First-principles data

ordered Hg0.5Zn0.5S0.5Se0.5 (11-20) [P3m1], film thickness 8.1 Å by HSE => calculated Eg (direct) 2.178 eV
zircon-type HfSiO4 (110), film thickness 4.7 Å by revPBE (remark: doubtful: it includes the strain energy of another functional's geometry) => surface energy σ 1.1 J/m^2